PET-MAD-S 1.6 (machine-learned potential) gives ScZrN in P-6m2 (+1.5% biaxial strain in the (11-20) plane, other dimensions held) a ΔE vs. the undeformed cell of 5.863 meV atom⁻¹ and a half-trace of the in-plane stress tensor (compression negative) of 3.902 GPa.
DFT-PBEsol predicts that TiRb2Cl4Br2 in I4/mmm ((001)-plane biaxial strain: +1.6%) has a ΔE vs. the undeformed cell of 0.837 meV atom⁻¹ and a half-trace of the in-plane stress tensor (compression negative) of 0.282 GPa.
DFT (LDA) gives NaCl-type MgSe ((110)-plane biaxial strain: +4.5%) a ΔE vs. the undeformed cell of 32.74 meV atom⁻¹ and a half-trace of the in-plane stress tensor (compression negative) of 5.753 GPa.
DFT-PBEsol predicts that hexagonal GaP (+1.5% equibiaxial strain in (10-10), other strain components zero) has a ΔE vs. the undeformed cell of 5.742 meV atom⁻¹ and a half-trace of the in-plane stress tensor (compression negative) of 2.951 GPa.